Relaxed structures from a DFT study of the reaction OH* + tBuOH → OtBu* + H2O (surface group's replacement) on α-cristobalite SiO2(101) with 4.9 single silanols per nm²

They can include metastable forms, forms that only their symmetry keeps from distorting, and reference structures, such as a clean host or a free molecule. Many lattices were held, and may come from another functional. Learned potentials proposed many of the starting structures, and made any amorphous part.

A slab (4 C, 24 H, 64 O and 32 Si atoms), relaxed in r2SCAN+rVV10 with the first 40 atoms held:
124
Lattice="12.8567 0 0 -2.0524 12.6918 0 0 0 25" pbc="T T F"
H 7.08 2.814 6
H 3.353 5.987 6
H -0.375 9.16 6
H 8.755 12.333 6
H 1.73 0.184 6.474
H 10.859 3.357 6.474
H 7.132 6.53 6.474
H 3.405 9.703 6.474
O 5.86 1.102 7.332
O 2.133 4.275 7.332
O 11.262 7.448 7.332
O 7.535 10.621 7.332
Si 6.589 2.542 7.355
Si 2.862 5.715 7.355
Si -0.866 8.888 7.355
Si 8.264 12.061 7.355
Si 2.254 0.295 7.843
O 9.267 0.518 7.774
Si 11.383 3.467 7.843
O 5.539 3.691 7.774
Si 7.656 6.64 7.843
O 1.812 6.864 7.774
Si 3.929 9.813 7.843
O 10.941 10.037 7.774
O 0 2.816 7.898
O 9.129 5.989 7.898
O 5.402 9.162 7.898
O 1.675 12.335 7.898
Si 5.232 0.017 8.345
O 2.383 1.84 8.29
Si 1.505 3.19 8.345
O 11.512 5.013 8.29
Si 10.634 6.363 8.345
O 7.785 8.186 8.29
Si 6.907 9.536 8.345
O 4.058 11.358 8.29
O 7.806 2.577 8.414
O 4.078 5.75 8.414
O 0.351 8.923 8.414
O 9.481 12.096 8.414
Si 10.776 11.238 8.849
Si 9.107 1.72 8.853
O 10.409 2.677 8.864
Si 5.378 4.893 8.855
O 6.682 5.847 8.865
Si 1.65 8.067 8.854
O 2.955 9.019 8.867
O -0.773 12.189 8.868
O 5.261 0.618 9.842
O 1.532 3.834 9.823
O 10.666 7.01 9.82
O 6.928 10.177 9.823
O 10.535 10.656 10.336
O 8.929 1.155 10.355
O 5.184 4.335 10.361
O 1.447 7.509 10.359
O 0.096 2.143 11.225
O 9.188 5.343 11.207
O 5.449 8.523 11.228
Si 4.604 0.394 11.297
Si 0.862 3.572 11.262
Si 9.978 6.757 11.251
Si 6.246 9.937 11.26
O 1.718 11.696 11.306
O 3.608 1.636 11.586
O -0.169 4.77 11.599
O 8.957 7.961 11.58
O 5.239 11.152 11.59
Si 9.395 1.378 11.892
Si 5.65 4.551 11.9
Si 1.904 7.716 11.9
Si 11.027 10.845 11.865
O 7.124 3.948 12.147
O 3.38 7.112 12.14
O -0.367 10.192 12.052
O 10.868 0.771 12.152
O 9.508 2.946 12.267
O 5.756 6.117 12.287
O 2.003 9.274 12.317
O -1.685 12.407 12.254
O 5.754 0.399 12.433
Si 12.424 1.114 12.371
O 2.019 3.596 12.394
Si 8.674 4.323 12.367
O 11.131 6.763 12.387
Si 4.924 7.498 12.376
O 7.402 9.935 12.391
Si 1.147 10.646 12.403
Si 3.35 2.741 12.741
Si -0.405 5.897 12.74
Si 8.718 9.066 12.743
O 8.336 0.607 12.83
O 4.6 3.762 12.848
O 0.859 6.9 12.833
O 9.986 10.07 12.836
Si 5.051 12.252 12.775
O -0.172 1.804 13.828
O 8.909 5.044 13.814
O 5.122 8.215 13.83
O 1.29 11.407 13.826
H 0.752 1.806 14.12
O 3.008 1.98 14.143
H 3.37 1.086 14.228
H 9.813 4.991 14.158
O -0.757 5.177 14.16
H 8.675 7.4 14.239
H 6.027 8.216 14.177
O 8.389 8.318 14.151
H 4.838 10.553 14.198
O 4.929 11.514 14.209
H -0.4 4.293 14.309
H 0.423 8.928 14.646
H -1.202 10.838 14.789
H 2.127 9.163 15.095
C 0.933 10.974 15.178
C 1.1 9.468 15.315
H -0.643 12.455 15.263
C -0.51 11.384 15.435
H 2.924 11.492 15.84
H 3.787 0.096 16.059
C 1.887 11.705 16.107
H 0.864 9.165 16.338
H -0.78 11.17 16.472
H 1.713 11.396 17.141

A slab (4 C, 24 H, 64 O and 32 Si atoms), relaxed in r2SCAN+rVV10 with the first 40 atoms held:
124
Lattice="12.8567 0 0 -2.0524 12.6918 0 0 0 25" pbc="T T F"
H 7.08 2.814 6
H 3.353 5.987 6
H -0.375 9.16 6
H 8.755 12.333 6
H 1.73 0.184 6.474
H 10.859 3.357 6.474
H 7.132 6.53 6.474
H 3.405 9.703 6.474
O 5.86 1.102 7.332
O 2.133 4.275 7.332
O 11.262 7.448 7.332
O 7.535 10.621 7.332
Si 6.589 2.542 7.355
Si 2.862 5.715 7.355
Si -0.866 8.888 7.355
Si 8.264 12.061 7.355
Si 2.254 0.295 7.843
O 9.267 0.518 7.774
Si 11.383 3.467 7.843
O 5.539 3.691 7.774
Si 7.656 6.64 7.843
O 1.812 6.864 7.774
Si 3.929 9.813 7.843
O 10.941 10.037 7.774
O 0 2.816 7.898
O 9.129 5.989 7.898
O 5.402 9.162 7.898
O 1.675 12.335 7.898
Si 5.232 0.017 8.345
O 2.383 1.84 8.29
Si 1.505 3.19 8.345
O 11.512 5.013 8.29
Si 10.634 6.363 8.345
O 7.785 8.186 8.29
Si 6.907 9.536 8.345
O 4.058 11.358 8.29
O 7.806 2.577 8.414
O 4.078 5.75 8.414
O 0.351 8.923 8.414
O 9.481 12.096 8.414
Si 10.776 11.238 8.849
Si 9.108 1.72 8.853
O 10.409 2.677 8.864
Si 5.378 4.893 8.855
O 6.682 5.848 8.865
Si 1.65 8.067 8.854
O 2.955 9.02 8.866
O -0.773 12.189 8.868
O 5.262 0.617 9.842
O 1.53 3.833 9.824
O 10.664 7.011 9.82
O 6.926 10.177 9.823
O 10.535 10.657 10.336
O 8.932 1.156 10.356
O 5.185 4.335 10.361
O 1.448 7.507 10.358
O 0.096 2.145 11.23
O 9.184 5.344 11.206
Si 9.975 6.758 11.25
O 5.445 8.526 11.23
Si 4.603 0.396 11.297
Si 0.861 3.573 11.263
Si 6.243 9.939 11.261
O 1.716 11.7 11.309
O 3.609 1.64 11.584
O -0.17 4.771 11.599
O 8.953 7.962 11.579
O 5.238 11.155 11.592
Si 9.396 1.381 11.893
Si 5.65 4.552 11.9
Si 1.904 7.716 11.899
Si 11.026 10.844 11.865
O 3.378 7.111 12.145
O -0.368 10.192 12.054
O 10.868 0.774 12.157
O 7.124 3.948 12.151
O 9.509 2.949 12.267
O 5.756 6.119 12.285
O 2.004 9.275 12.312
O -1.686 12.406 12.256
O 5.753 0.402 12.435
Si 12.426 1.114 12.375
O 2.018 3.599 12.394
Si 8.674 4.325 12.367
O 11.127 6.765 12.386
Si 4.922 7.498 12.377
O 7.4 9.937 12.391
Si 1.147 10.646 12.402
Si 3.349 2.743 12.739
Si -0.408 5.899 12.739
Si 8.716 9.067 12.742
O 8.335 0.611 12.83
O 4.599 3.764 12.848
O 0.856 6.904 12.833
O 9.985 10.069 12.835
Si 5.05 12.257 12.776
O -0.166 1.799 13.833
O 8.911 5.046 13.814
O 5.124 8.212 13.833
O 1.293 11.401 13.829
H 0.76 1.802 14.121
O 3.006 1.98 14.14
O 8.384 8.32 14.15
H 3.369 1.086 14.225
H 9.816 4.993 14.157
O -0.76 5.18 14.159
H 8.673 7.402 14.239
H 6.03 8.214 14.176
H 4.84 10.562 14.205
O 4.929 11.523 14.212
H -0.4 4.298 14.311
H 0.552 8.884 14.664
H -1.169 10.702 14.783
H 2.241 9.214 15.106
C 0.951 10.958 15.181
H -0.705 12.351 15.248
C 1.2 9.464 15.328
C -0.513 11.29 15.429
H 2.907 11.588 15.85
H 3.699 0.127 16.058
C 1.859 11.747 16.111
H 0.983 9.157 16.353
H -0.778 11.068 16.466
H 1.698 11.433 17.145

A slab (4 C, 24 H, 64 O and 32 Si atoms), relaxed in r2SCAN+rVV10 with the first 40 atoms held:
124
Lattice="12.8567 0 0 -2.0524 12.6918 0 0 0 25" pbc="T T F"
H 7.08 2.814 6
H 3.353 5.987 6
H -0.375 9.16 6
H 8.755 12.333 6
H 1.73 0.184 6.474
H 10.859 3.357 6.474
H 7.132 6.53 6.474
H 3.405 9.703 6.474
O 5.86 1.102 7.332
O 2.133 4.275 7.332
O 11.262 7.448 7.332
O 7.535 10.621 7.332
Si 6.589 2.542 7.355
Si 2.862 5.715 7.355
Si -0.866 8.888 7.355
Si 8.264 12.061 7.355
Si 2.254 0.294 7.843
O 9.266 0.518 7.774
Si 11.383 3.467 7.843
O 5.539 3.691 7.774
Si 7.656 6.64 7.843
O 1.812 6.864 7.774
Si 3.929 9.813 7.843
O 10.942 10.037 7.774
O 0 2.816 7.898
O 9.129 5.989 7.898
O 5.402 9.162 7.898
O 1.675 12.335 7.898
Si 5.232 0.017 8.345
O 2.383 1.84 8.29
Si 1.505 3.19 8.345
O 11.512 5.013 8.29
Si 10.634 6.363 8.345
O 7.785 8.186 8.29
Si 6.907 9.536 8.345
O 4.058 11.358 8.29
O 7.806 2.577 8.414
O 4.078 5.75 8.414
O 0.351 8.923 8.414
O 9.48 12.096 8.414
Si 10.775 11.238 8.848
Si 9.109 1.72 8.853
O 10.41 2.678 8.865
Si 5.379 4.893 8.856
O 6.681 5.848 8.866
Si 1.65 8.067 8.856
O 2.955 9.02 8.868
O -0.772 12.187 8.869
O 5.254 0.608 9.849
O 1.533 3.836 9.821
O 10.672 7.015 9.818
O 6.927 10.178 9.823
O 10.514 10.663 10.333
O 8.942 1.156 10.357
O 5.19 4.33 10.361
O 1.448 7.508 10.361
O 0.135 2.123 11.234
O 9.201 5.339 11.199
Si 9.988 6.754 11.248
O 5.459 8.524 11.238
Si 4.62 0.388 11.316
Si 0.876 3.564 11.264
Si 6.257 9.938 11.267
O 1.748 11.683 11.354
O 3.618 1.623 11.615
O -0.173 4.745 11.605
O 8.962 7.953 11.582
O 5.254 11.154 11.606
Si 9.422 1.381 11.889
Si 5.667 4.546 11.896
Si 1.913 7.692 11.902
Si 11.038 10.831 11.852
O -0.353 10.175 11.978
O 10.894 0.771 12.147
O 7.142 3.94 12.139
O 3.393 7.093 12.128
O 9.535 2.95 12.262
O 5.775 6.113 12.278
O -1.666 12.385 12.271
O 5.782 0.408 12.439
Si 12.452 1.098 12.38
O 2.041 3.612 12.384
Si 8.691 4.32 12.36
O 11.144 6.759 12.382
Si 4.934 7.488 12.376
O 2.001 9.241 12.354
O 7.421 9.936 12.39
Si 1.143 10.615 12.412
Si 3.363 2.749 12.75
Si -0.404 5.879 12.741
Si 8.731 9.061 12.744
O 8.367 0.616 12.833
O 0.875 6.866 12.835
O 10.008 10.054 12.834
Si 5.08 12.265 12.784
O 4.623 3.758 12.851
O -0.145 1.783 13.838
O 8.922 5.043 13.807
O 5.116 8.189 13.837
O 1.217 11.326 13.866
H 0.782 1.793 14.127
O 2.993 2.026 14.165
H 9.827 4.992 14.151
O -0.77 5.17 14.163
H 8.675 7.394 14.237
H 6.021 8.225 14.179
O 8.4 8.316 14.153
H 4.772 10.609 14.241
O 4.984 11.55 14.23
H 3.364 1.147 14.314
H -0.395 4.297 14.333
H 0.106 8.882 14.458
H -1.087 10.164 14.766
H 2.586 9.314 15.01
C -0.154 9.716 15.117
C 0.966 10.744 15.187
C 2.26 10.114 15.68
H 3.047 10.869 15.743
H -0.334 12.401 15.673
H -0.33 9.304 16.114
C 0.56 11.912 16.071
H 1.371 12.643 16.144
H 2.111 9.683 16.674
H 0.337 11.561 17.082

A slab (4 C, 24 H, 64 O and 32 Si atoms), relaxed in r2SCAN+rVV10 with the first 40 atoms held:
124
Lattice="12.8567 0 0 -2.0524 12.6918 0 0 0 25" pbc="T T F"
H 7.08 2.814 6
H 3.353 5.987 6
H -0.375 9.16 6
H 8.755 12.333 6
H 1.73 0.184 6.474
H 10.859 3.357 6.474
H 7.132 6.53 6.474
H 3.405 9.703 6.474
O 5.86 1.102 7.332
O 2.133 4.275 7.332
O 11.262 7.448 7.332
O 7.535 10.621 7.332
Si 6.589 2.542 7.355
Si 2.862 5.715 7.355
Si -0.866 8.888 7.355
Si 8.264 12.061 7.355
Si 2.254 0.295 7.843
O 9.267 0.518 7.774
Si 11.383 3.467 7.843
O 5.539 3.691 7.774
Si 7.656 6.64 7.843
O 1.812 6.864 7.774
Si 3.929 9.813 7.843
O 10.941 10.037 7.774
O 0 2.816 7.898
O 9.129 5.989 7.898
O 5.402 9.162 7.898
O 1.675 12.335 7.898
Si 5.232 0.017 8.345
O 2.383 1.84 8.29
Si 1.505 3.19 8.345
O 11.512 5.013 8.29
Si 10.634 6.363 8.345
O 7.785 8.186 8.29
Si 6.907 9.536 8.345
O 4.058 11.358 8.29
O 7.806 2.577 8.414
O 4.078 5.75 8.414
O 0.351 8.923 8.414
O 9.481 12.096 8.414
Si 9.107 1.721 8.851
O 10.408 2.677 8.865
Si 5.378 4.891 8.852
O 6.679 5.849 8.865
Si 1.651 8.065 8.854
O 2.954 9.021 8.867
Si 10.782 11.239 8.855
O -0.774 12.196 8.866
O 5.254 0.671 9.816
O 1.529 3.835 9.822
O 10.657 7.012 9.82
O 6.894 10.166 9.832
O 5.188 4.294 10.342
O 8.925 1.153 10.353
O 1.451 7.489 10.351
O 10.598 10.676 10.361
O 0.054 2.184 11.231
O 9.151 5.385 11.225
O 1.742 11.696 11.227
Si 4.573 0.427 11.251
Si 0.846 3.599 11.258
Si 9.965 6.786 11.254
O 5.438 8.561 11.328
Si 6.234 9.971 11.293
O 3.54 1.63 11.57
O -0.172 4.811 11.58
O 8.967 8.012 11.578
O 5.241 11.206 11.613
Si 9.39 1.402 11.884
Si 5.647 4.527 11.879
Si 1.918 7.7 11.89
Si 11.063 10.896 11.9
O 3.38 7.075 12.145
O 10.85 0.779 12.168
O 9.52 2.973 12.235
O 7.121 3.923 12.152
O 5.764 6.097 12.216
O -0.32 10.298 12.166
O 2.041 9.268 12.256
O -1.685 12.464 12.273
O 5.726 0.469 12.381
Si 12.401 1.155 12.383
O 1.998 3.613 12.396
Si 8.662 4.335 12.367
O 11.117 6.785 12.391
Si 4.922 7.464 12.414
O 7.424 10.001 12.391
Si 1.235 10.659 12.374
Si 3.323 2.742 12.731
Si -0.414 5.923 12.736
Si 8.734 9.121 12.74
O 8.321 0.655 12.842
O 4.591 3.741 12.826
O 0.85 6.926 12.833
O 10.009 10.112 12.846
Si 5.012 12.326 12.764
O -0.215 1.855 13.838
O 8.9 5.02 13.83
O 1.505 11.354 13.829
O 5.106 8.029 13.921
O 2.988 1.991 14.14
O -0.766 5.181 14.144
O 8.391 8.38 14.15
H 2.424 11.29 14.136
H 3.308 1.084 14.234
H 0.698 1.82 14.163
H 9.814 4.989 14.152
H 6.013 8.195 14.212
O 4.706 11.58 14.162
H -0.41 4.294 14.279
H 8.703 7.474 14.265
H 7.235 12.134 14.932
H 7.523 1.248 15.289
H 6.842 10.443 15.298
C 5.175 11.802 15.524
C 6.66 11.479 15.592
H 5.885 0.786 15.8
C 6.949 0.556 15.911
H 4.505 9.815 16.023
H 3.304 11.082 16.341
C 4.37 10.838 16.38
H 7.025 11.616 16.613
H 7.227 0.727 16.954
H 4.692 10.896 17.422
